CaGd2O3 (space group I4/mmm), (112) surface by DFT (r2SCAN) → surface energy 1.11 J/m²
ScGa3Al2 intermetallic (space group P-3m1, No. 164) by DFT (r2SCAN) → formation energy -0.31 eV per atom
Cu3Cd2In3Si4S16 (space group P-4, No. 81) by DFT (r2SCAN) → computed band gap 1.74 eV
NdEuON (space group P4/mmm, No. 123) by DFT (r2SCAN) → bulk modulus 128 GPa
ScIr2O6 (scandium iridium oxide) (space group P-31m, No. 162) by DFT (r2SCAN) → magnetic moment 0.00 μB per atom
CeAl31N32 (cerium aluminum nitride) (space group P-43m, No. 215) by DFT (r2SCAN) → volume 10.7 Å³ per atom
Mn2CoGa intermetallic (space group P4/nmm, No. 129) by DFT (r2SCAN) → volume 12.9 Å³ per atom
Ca3Ag8BeV16O48 (space group P1), (011) surface by DFT (r2SCAN) → surface energy 0.52 J/m²